In-Ga-O in the amorphous phase (In:Ga at. ratio 1:2), hydroxyl's O at interstitial H (charge +1)
functional: r²SCAN with a full core hole
remark: such values missed their lab check; a learned potential made the glass; some sites aren't minima in HSE06; some sites include a lasting rearrangement of the glass
O K-edge absorption centroid shift relative to the same atom without the defect, averaged over 32 sites: 0.97 eV
change in centroid energy of an atom's O K-edge absorption on introducing the defect, lowest of 32 sites: 0.56 eV
maximum signed shift among 32 sites of the O K-edge NEXAFS centroid from that of the same atom in the defect-free cell: 1.43 eV
1σ width of the distribution of O K-edge absorption centroid shifts over 32 sites: 0.23 eV
O K-edge XANES centre-of-gravity shift relative to the defect-free host at the same atom, averaged over the 7 sites coordinated by 2 Ga: 0.96 eV
change in centroid energy of an atom's O K-edge absorption on introducing the defect, averaged over the 7 sites with a first coordination shell of 2 In and 1 Ga: 0.97 eV